Compound & Symmetry & Method & Volume per atom [Å³ per atom] \\
\hline
orthorhombic TaNbMoMn & Imm2, no. 44 & MACE-MPA-0 (machine-learned potential) & 15.7 \\
trigonal ZrMo$_{3}$S$_{5}$Te$_{3}$ & P3m1, no. 156 & rVV10 & 22.0 \\